| Crystal | Space group | Method | Mixing enthalpy with respect to I-42d AgInSe2 and I-42d AgInS2 [meV per atom] |
|---|---|---|---|
| orthorhombic AgInSeS | I212121 | PBE | 3.984 |